DFT results

A (110) slab of SrCaAuBi (F4̄3m, #216) (terminated by SrCaAuBi over SrCaAuBi, from the bulk band edges) was studied in HSE, where its electron affinity χ equals 2.8 eV.